Computed values

MS-PBEl gives AuBaMg2 [R3m] (remark: doubtful: it includes the strain energy of another functional's geometry) a formation energy from the elements of -0.4 eV/atom.